DFT results

orthorhombic (Pca2_1) Hf0.5Zr0.5O2(001) ferroelectric capacitor with Ti-terminated TiN(111) electrodes at zero bias, 8 cation planes thick, ordered alloy, rock-salt TiN strained to fit the film, abrupt single-domain model, polarization counted from cubic fluorite, polarized from bottom to top, with one O vacancy between cation planes 4 and 5 from the bottom, on a site that is fourfold in the bulk, one per 79 Å², neutral cell, planes counted from the interface that the polarization points away from by r2SCAN+rVV10 (remark: not checked against measurements; the film became distorted at an interface) -> layer-projected DOS at the Fermi energy, cation layer 7 0.062 per eV per cation, layer-projected DOS at the Fermi energy, cation layer 8 0.32 per eV per cation
w-GaN(0001) capacitor (Ta(110) electrodes, shorted, V = 0), 8 cation planes thick, bcc Ta strained to fit the film, single domain, planes counted from the interface that the polarization points away from by r2SCAN+rVV10 (remark: not checked against measurements; an interface reacted) -> layer-projected DOS at the Fermi energy, cation layer 7 0.034 per eV per cation, layer-projected DOS at the Fermi energy, cation layer 8 0.13 per eV per cation
a shorted capacitor of tetragonal (P4mm) PbZr0.5Ti0.5O3 (001) between Cu(001) electrodes, 17 cation planes thick, ending in PbO, ordered alloy, fcc Cu strained to fit the film, single domain, planes counted from the interface that the polarization points away from by r2SCAN+rVV10 (remark: not checked against measurements; an interface reacted) -> layer-projected DOS at the Fermi energy, cation layer 7 7e-06 per eV per cation, layer-projected DOS at the Fermi energy, cation layer 8 1e-06 per eV per cation, layer-projected DOS at the Fermi energy, cation layer 9 1.5e-06 per eV per cation, layer-projected DOS at the Fermi energy, cation layer 10 1.3e-06 per eV per cation, layer-projected DOS at the Fermi energy, cation layer 11 8.4e-06 per eV per cation, layer-projected DOS at the Fermi energy, cation layer 12 2.6e-05 per eV per cation
a shorted capacitor of polar (Pca21) HfO2 (001) between B-ended ZrB2(0001) electrodes, 8 cation planes thick, AlB2-type ZrB2 strained to fit the film, abrupt single-domain model, polarization counted from cubic fluorite, planes counted from the interface that the polarization points away from by r2SCAN+rVV10 (remark: not checked against measurements) -> layer-projected DOS at the Fermi energy, cation layer 7 0.0027 per eV per cation, layer-projected DOS at the Fermi energy, cation layer 8 0.065 per eV per cation
a shorted capacitor of polar (Pca21) Hf0.5Zr0.5O2 (001) between CoAl(110) electrodes, 8 cation planes thick, ordered alloy, CsCl-type CoAl strained to fit the film, abrupt single-domain model, polarization counted from cubic fluorite, planes counted from the interface that the polarization points away from by r2SCAN+rVV10 (remark: not checked against measurements; the electrode is strained by up to 6.9%) -> layer-projected DOS at the Fermi energy, cation layer 7 0.0036 per eV per cation, layer-projected DOS at the Fermi energy, cation layer 8 0.061 per eV per cation
short-circuited TiN(111)/Al0.67Sc0.33N(0001)/TiN(111) capacitor with a wurtzite film and Ti-terminated electrodes, 16 cation layers, cation-ordered alloy with the minority species in zigzag chains, rocksalt-structured TiN strained into lattice match with the film, sharp-interface monodomain model, layers indexed from the interface at the tail of P by r2SCAN+rVV10 (remark: not checked against measurements; the electrode is strained by up to 5.6%) -> layer-projected DOS at the Fermi energy, cation layer 7 4e-07 per eV per cation, layer-projected DOS at the Fermi energy, cation layer 8 7.7e-08 per eV per cation, layer-projected DOS at the Fermi energy, cation layer 9 1.4e-07 per eV per cation, layer-projected DOS at the Fermi energy, cation layer 10 6.9e-07 per eV per cation, layer-projected DOS at the Fermi energy, cation layer 11 5e-06 per eV per cation, layer-projected DOS at the Fermi energy, cation layer 12 2.7e-05 per eV per cation
short-circuited Al(001)/BaTiO3(001)/Al(001) capacitor with a tetragonal P4mm film, 17 cation planes thick, ending in TiO2, fcc Al strained to fit the film, abrupt single-domain model, planes counted from the interface that the polarization points away from by r2SCAN+rVV10 (remark: not checked against measurements) -> layer-projected DOS at the Fermi energy, cation layer 7 0.20 per eV per cation, layer-projected DOS at the Fermi energy, cation layer 8 0.0028 per eV per cation, layer-projected DOS at the Fermi energy, cation layer 9 0.24 per eV per cation, layer-projected DOS at the Fermi energy, cation layer 10 0.0037 per eV per cation, layer-projected DOS at the Fermi energy, cation layer 11 0.35 per eV per cation, layer-projected DOS at the Fermi energy, cation layer 12 0.0054 per eV per cation
Pca21 ZrO2(001) capacitor with VO2-terminated SrVO3(001) electrodes under short-circuit boundary conditions, 8 cation planes thick, cubic perovskite SrVO3 strained to fit the film, abrupt single-domain model, polarization counted from cubic fluorite, planes counted from the interface that the polarization points away from by r2SCAN+rVV10 (remark: not checked against measurements; the electrode is strained by up to 6.3%; an electrode reconstructed) -> layer-projected DOS at the Fermi energy, cation layer 7 0.0054 per eV per cation, layer-projected DOS at the Fermi energy, cation layer 8 0.057 per eV per cation
(001)-oriented polar orthorhombic Hf0.5Zr0.5O2 (space group Pca2_1) between short-circuited (111)-oriented silver electrodes, ordered alloy, 8 cation layers thick, Ag (fcc) strained to the film's in-plane lattice, single-domain state, abrupt interfaces, polarization zero at cubic fluorite, layer 1 on the negative bound-charge side by r2SCAN+rVV10 (remark: not checked against measurements) -> layer-projected DOS at the Fermi energy, cation layer 7 0.0043 per eV per cation, layer-projected DOS at the Fermi energy, cation layer 8 0.081 per eV per cation
w-Al0.67Sc0.33N(0001) capacitor (Pt(111) electrodes, shorted, V = 0), 8 cation planes thick, ordered alloy with zigzag chains of the rarer cation, fcc Pt strained to fit the film, single domain, with 1 N added for each outermost cation at its top interface, polarized away from the top interface, planes counted from the interface that the polarization points away from by r2SCAN+rVV10 (remark: not checked against measurements; an interface reacted) -> layer-projected DOS at the Fermi energy, cation layer 7 0.012 per eV per cation, layer-projected DOS at the Fermi energy, cation layer 8 0.019 per eV per cation
a shorted capacitor of tetragonal (P4mm) BaTiO3 (001) between Ag(001) electrodes, 17 cation planes thick, ending in BaO, fcc Ag strained to fit the film, abrupt single-domain model, planes counted from the interface that the polarization points away from by r2SCAN+rVV10 (remark: not checked against measurements) -> layer-projected DOS at the Fermi energy, cation layer 7 1.4e-07 per eV per cation, layer-projected DOS at the Fermi energy, cation layer 8 2.6e-06 per eV per cation, layer-projected DOS at the Fermi energy, cation layer 9 1.3e-08 per eV per cation, layer-projected DOS at the Fermi energy, cation layer 10 2.3e-06 per eV per cation, layer-projected DOS at the Fermi energy, cation layer 11 3.8e-08 per eV per cation, layer-projected DOS at the Fermi energy, cation layer 12 2.8e-05 per eV per cation
short-circuited Fe(001)/BaTiO3(001)/Fe(001) capacitor with a tetragonal P4mm film, 17 cation planes thick, ending in TiO2, bcc Fe strained to fit the film, abrupt single-domain model, planes counted from the interface that the polarization points away from by r2SCAN+rVV10 (remark: not checked against measurements) -> layer-projected DOS at the Fermi energy, cation layer 7 0.017 per eV per cation, layer-projected DOS at the Fermi energy, cation layer 8 0.00033 per eV per cation, layer-projected DOS at the Fermi energy, cation layer 9 0.031 per eV per cation, layer-projected DOS at the Fermi energy, cation layer 10 0.00059 per eV per cation, layer-projected DOS at the Fermi energy, cation layer 11 0.060 per eV per cation, layer-projected DOS at the Fermi energy, cation layer 12 0.0010 per eV per cation
short-circuited metal-ferroelectric-metal capacitor of P4mm KNbO3(001) with LaO-terminated LaNiO3(001) as the metal, 17 cation planes thick, ending in NbO2, cubic perovskite LaNiO3 strained to fit the film, abrupt single-domain model, planes counted from the interface that the polarization points away from by r2SCAN+rVV10 (remark: not checked against measurements) -> layer-projected DOS at the Fermi energy, cation layer 7 0.30 per eV per cation, layer-projected DOS at the Fermi energy, cation layer 8 0.0055 per eV per cation, layer-projected DOS at the Fermi energy, cation layer 9 0.57 per eV per cation, layer-projected DOS at the Fermi energy, cation layer 10 0.0096 per eV per cation, layer-projected DOS at the Fermi energy, cation layer 11 0.86 per eV per cation, layer-projected DOS at the Fermi energy, cation layer 12 0.011 per eV per cation
a shorted capacitor of tetragonal (P4mm) PbTiO3 (001) between Pt(001) electrodes, 16 cation planes thick, ending in TiO2 below and PbO above, fcc Pt strained to fit the film, abrupt single-domain model, polarized toward the top interface, planes counted from the interface that the polarization points away from by r2SCAN+rVV10 (remark: not checked against measurements) -> layer-projected DOS at the Fermi energy, cation layer 7 1.5e-06 per eV per cation, layer-projected DOS at the Fermi energy, cation layer 8 1.1e-06 per eV per cation, layer-projected DOS at the Fermi energy, cation layer 9 1.7e-06 per eV per cation, layer-projected DOS at the Fermi energy, cation layer 10 8.7e-06 per eV per cation, layer-projected DOS at the Fermi energy, cation layer 11 2.8e-05 per eV per cation, layer-projected DOS at the Fermi energy, cation layer 12 0.00013 per eV per cation
short-circuited metal-ferroelectric-metal capacitor of P4mm BaTiO3(001) with SrO-terminated SrRuO3(001) as the metal, ferroelectric thickness 17 cation layers, TiO2 terminal planes, -3% strain along both in-plane axes, cubic perovskite SrRuO3 contacts strained to match the film, abrupt interfaces, one domain, first layer next to the electrode that P points away from by r2SCAN+rVV10 (remark: not checked against measurements) -> layer-projected DOS at the Fermi energy, cation layer 7 4.1e-08 per eV per cation, layer-projected DOS at the Fermi energy, cation layer 8 1.1e-09 per eV per cation, layer-projected DOS at the Fermi energy, cation layer 9 1.2e-07 per eV per cation, layer-projected DOS at the Fermi energy, cation layer 10 3.3e-09 per eV per cation, layer-projected DOS at the Fermi energy, cation layer 11 1.7e-06 per eV per cation, layer-projected DOS at the Fermi energy, cation layer 12 7.5e-08 per eV per cation
shorted TiN/PbTiO3/TiN ferroelectric capacitor (tetragonal P4mm film, all layers (001)-oriented), 16 cation planes thick, ending in TiO2 below and PbO above, rock-salt TiN strained to fit the film, abrupt single-domain model, polarized toward the top interface, planes counted from the interface that the polarization points away from by r2SCAN+rVV10 (remark: not checked against measurements; the electrode is strained by up to 8.1%) -> layer-projected DOS at the Fermi energy, cation layer 7 0.20 per eV per cation, layer-projected DOS at the Fermi energy, cation layer 8 0.0026 per eV per cation, layer-projected DOS at the Fermi energy, cation layer 9 0.25 per eV per cation, layer-projected DOS at the Fermi energy, cation layer 10 0.0037 per eV per cation, layer-projected DOS at the Fermi energy, cation layer 11 0.35 per eV per cation, layer-projected DOS at the Fermi energy, cation layer 12 0.0065 per eV per cation